DFT results

crystal, symmetry, system, method, result
Hf₃₆C₃₀N, "C2/m, No. 12", without spin polarization, r2SCAN, formation energy -1.08 eV/atom
Fe₂O₅P, "C2/c, No. 15", -, r2SCAN+U, free energy of adsorbed OH 0.07 eV; overpotential of oxygen evolution 1.24 V; free energy of the step from OH to O 2.47 eV
BiNaO₂, "C2/c, No. 15", -, r2SCAN, formation energy -1.48 eV/atom
CdCa₂SrO₄, "Cmmm, No. 65", -, r2SCAN+rVV10, net magnetic moment 0.00 μB/atom